Calculated properties

compound, space group, method, remark, excess enthalpy over a mechanical mixture of Ima2 SnGeN2 and Ima2 SnHfN2 [meV atom⁻¹]
Sn4HfGe3N8, "Pm, No. 6", DFT-PBE, doubtful: it includes the strain energy of another functional's geometry, 2.088